We ran HISS+SOC on a (111)-oriented YbPb$_{3}$ surface in Pm$\bar{3}$m, cubic (8.3 Å thick) and found that its workfunction is 3.8 eV.